{"compound": "CuPd4W", "space_group": "Pmmm", "method": "r²SCAN", "density of states at the Fermi energy [per eV per atom]": 0.52}
{"compound": "SrTiGe3", "space_group": "P63/mmc", "method": "r²SCAN", "density of states at the Fermi energy [per eV per atom]": 0.45}
{"compound": "Au5Mn2", "space_group": "C2/m", "method": "r²SCAN", "density of states at the Fermi energy [per eV per atom]": 0.25}
{"compound": "U4As3N4", "space_group": "Amm2", "method": "r²SCAN", "density of states at the Fermi energy [per eV per atom]": 0.51}
{"compound": "In2PtMg", "space_group": "Cmcm", "method": "r²SCAN", "density of states at the Fermi energy [per eV per atom]": 0.35}
{"compound": "Cr2Fe5", "space_group": "I4/mmm", "method": "r²SCAN", "density of states at the Fermi energy [per eV per atom]": 0.58}
{"compound": "Ru2Cr", "space_group": "Cm", "method": "r²SCAN", "density of states at the Fermi energy [per eV per atom]": 0.82}
{"compound": "Pd12Ti6Mg", "space_group": "R-3", "method": "r²SCAN", "density of states at the Fermi energy [per eV per atom]": 0.71}
{"compound": "NiCuZn2", "space_group": "P4/mmm", "method": "r²SCAN", "density of states at the Fermi energy [per eV per atom]": 0.40}
{"compound": "Ca2Ni4Ga3Ge", "space_group": "P-4m2", "method": "r²SCAN", "density of states at the Fermi energy [per eV per atom]": 0.57}
{"compound": "Sn2Rh4Sr", "space_group": "P4_2/mnm", "method": "r²SCAN", "density of states at the Fermi energy [per eV per atom]": 0.45}
{"compound": "GdNiP", "space_group": "P63/mmc", "method": "r²SCAN", "density of states at the Fermi energy [per eV per atom]": 0.37}